First-principles data

We ran r2SCAN meta-GGA on Cd2Zn4S3Te3 in P3m1, no. 156 and found that its hole effective mass (harmonic mean over directions) is 0.326 m_0.
We ran HSE12 on Mg2Pd3Zn intermetallic in P4/mmm, no. 123 and found that its DOS within ~0.2 eV of EF is 0.225 states/eV per atom.
When NbMo5Ir2 in P-4m2 is calculated with MS2 (remark: doubtful: it includes the strain energy of another functional's geometry), the formation enthalpy is -0.1 eV per atom.
We ran r2SCAN meta-GGA on HfSi6C2Ge5 in R3m, no. 160 and found that its V/N is 19 A^3/atom.